Computed values

We ran a learned potential, quasi-harmonic to first order, on a structure that the potential relaxed and DFT didn't on cubic Ba₂IrMgO₆ (Fm3̄m) and found that its linear thermal expansion coefficient α_c at room temperature calculated with a machine learning interatomic potential is 10.3 10⁻⁶/K.